First-principles data

Within DFT-r2SCAN, the Ga11Al12Ge2As23 (01-14) surface (space group P3m1) is found to have a surface energy of 0.80 J/m².